We ran r2SCAN+rVV10 on Rb3Li2PbCl9 (P-3m1) and found that its mean Bader atomic volume of rubidium is 28.6 Å³, its mean Bader atomic volume of lithium is 3.6 Å³, its mean Bader atomic volume of lead is 16.1 Å³ and its mean Bader atomic volume of chlorine is 32.2 Å³.
When Rb2PbI2Br2 (I4/mmm) is calculated with r2SCAN+rVV10, the mean Bader atomic volume of rubidium is 32.9 Å³, the mean Bader atomic volume of lead is 23.9 Å³, the mean Bader atomic volume of iodine is 63.3 Å³ and the mean Bader atomic volume of bromine is 40.9 Å³.
We ran r2SCAN+U+rVV10 on CuMn3I8 (C2/m) and found that its mean Bader atomic volume of copper is 13.6 Å³, its mean Bader atomic volume of manganese is 13.4 Å³ and its mean Bader atomic volume of iodine is 42.6 Å³.
We ran r2SCAN meta-GGA on Sr2Pt4AgAs3 (P-4m2) and found that its mean Bader atomic volume of strontium is 17.8 Å³, its mean Bader atomic volume of platinum is 23.1 Å³, its mean Bader atomic volume of silver is 18.1 Å³ and its mean Bader atomic volume of arsenic is 18.6 Å³.
When Sc4CAs (C2/c) is calculated with r2SCAN meta-GGA, the mean Bader atomic volume of scandium is 15.4 Å³, the mean Bader atomic volume of carbon is 20.1 Å³ and the mean Bader atomic volume of arsenic is 34.3 Å³.
We ran r2SCAN meta-GGA on Mg4Zn3In (P4/mmm) and found that its mean Bader atomic volume of magnesium is 6.7 Å³, its mean Bader atomic volume of zinc is 29.1 Å³ and its mean Bader atomic volume of indium is 36.2 Å³.
When ScCoPdIn (F-43m) is calculated with r2SCAN meta-GGA, the mean Bader atomic volume of scandium is 10.5 Å³, the mean Bader atomic volume of cobalt is 16.3 Å³, the mean Bader atomic volume of palladium is 21.1 Å³ and the mean Bader atomic volume of indium is 18.4 Å³.
We ran r2SCAN meta-GGA on TiIrSn (Cm) and found that its mean Bader atomic volume of titanium is 10.8 Å³, its mean Bader atomic volume of iridium is 25.2 Å³ and its mean Bader atomic volume of tin is 20.3 Å³.
When Sc3CBi (Pm-3m) is calculated with r2SCAN meta-GGA, the mean Bader atomic volume of scandium is 12.0 Å³, the mean Bader atomic volume of carbon is 18.3 Å³ and the mean Bader atomic volume of bismuth is 40.6 Å³.
When KNa3WO5 (C2/m) is calculated with r2SCAN meta-GGA, the mean Bader atomic volume of potassium is 19.1 Å³, the mean Bader atomic volume of sodium is 8.6 Å³, the mean Bader atomic volume of tungsten is 10.4 Å³ and the mean Bader atomic volume of oxygen is 18.1 Å³.
We ran r2SCAN+rVV10 on C18H10Ca2CuO14 (P-1) and found that its mean Bader atomic volume of calcium is 12.1 Å³, its mean Bader atomic volume of copper is 11.0 Å³, its mean Bader atomic volume of hydrogen is 4.5 Å³, its mean Bader atomic volume of carbon is 7.8 Å³ and its mean Bader atomic volume of oxygen is 16.4 Å³.
We ran r2SCAN meta-GGA on Cu9GaAl2 (P4/mmm) and found that its mean Bader atomic volume of copper is 13.1 Å³, its mean Bader atomic volume of gallium is 12.8 Å³ and its mean Bader atomic volume of aluminum is 7.2 Å³.